First-principles data

With r2SCAN, we obtain for LaY12Zr2MoO24 [R-3] a bulk modulus K of 149 GPa.
With r2SCAN, we obtain for CeTe2O6 [Pbcn] a bulk modulus K of 44 GPa.
Calculations on K3Cu3P2 [R-3m] with r2SCAN yield a bulk modulus K of 30 GPa.
Calculations on MgHf2B3 [P-3m1] with r2SCAN yield a bulk modulus K of 142 GPa.
With PBEsol, we obtain for BiAsO4 [P21/c] a bulk modulus K of 92 GPa.
With r²SCAN+rVV10, we obtain for IrSbTe [P213] a bulk modulus K of 139 GPa.
With r2SCAN, we obtain for Ti7SnO16 [P21/m] a bulk modulus K of 195 GPa.
With r2SCAN, we obtain for NbNi5Zn2Sb2 [I4/mmm] a bulk modulus K of 129 GPa.
With r2SCAN, we obtain for WCo5NiAl [P4/mmm] a bulk modulus K of 203 GPa.
With r2SCAN, we obtain for Ta14HgGa3SnC10 [P3m1] a bulk modulus K of 222 GPa.
Calculations on Sr2La2Se5 [P-3m1] with r²SCAN+rVV10 yield a bulk modulus K of 32 GPa.
With r2SCAN, we obtain for AcNb3O9 [P212121] a bulk modulus K of 167 GPa.